RhO(OH) (rhodium(III) oxide hydroxide) (Fdd2, No. 43) / r2SCAN+D4 / V/N 8.2 A^3/atom
W2Cr7Os3C8 (P-6m2) / r²SCAN / net magnetic moment μ 0.00 μB per atom
GdCdGa (P6̄2m, No. 189) / r²SCAN / maximum atomic magnetic moment μ_max 7.20 μ_B / unsigned degree of spin polarisation at EF 10 %
YAl₂Si₂ (P3̄m1, No. 164) / GGA-PBE / ΔHf -0.38 eV/atom
CaCdS2 (F-43m) / r²SCAN / ΔHf -1.44 eV/atom
La2AgIn3 (P3m1) / r²SCAN / calculated density 7.25 g/cc / energy relative to competing phases -16 meV per atom / atomisation energy per atom 3.62 eV/atom / total density of states (TDOS) at EF 0.12 per eV per atom
Na₆Mn₅Te₈ (Cm, No. 8) / r²SCAN / ΔHf -0.85 eV/atom
MnSO4·H2O (C2/c) / r2SCAN+U / current spin polarization along the optimal direction 0.0 % / largest altermagnetic splitting between spin-up and spin-down bands 0.00 eV / average AM spin splitting 0.000 eV / energy of the lowest non-altermagnetic order relative to the lowest altermagnetic order -1.6 meV per magnetic atom
Ni₂BeAl (P4/mmm, No. 123) / r²SCAN / theoretical E_gap 0.00 eV
LaO(OH) (lanthanum oxide hydroxide) (P2₁/m, No. 11) / r²SCAN / net magnetic moment μ 0.00 μB per atom
ZrTi₂Zn₂ (I4/mmm, No. 139) / r²SCAN / V/N 16.9 A^3/atom
SiCl₂ (silicon(II) chloride) (C2/m, No. 12) / r2SCAN+D4 / theoretical minimum direct energy gap 2.59 eV